Sb2InSn [P4/mmm, No. 123]
functional: r2SCAN+D3(BJ)
remark: doubtful: the k-mesh, or the interpolation on it, may be too coarse
density of electronic states g(E) within roughly 0.2 eV on either side of the Fermi level: 0.491 states/eV per atom
mean Fermi speed: 8.533 10⁵ m/s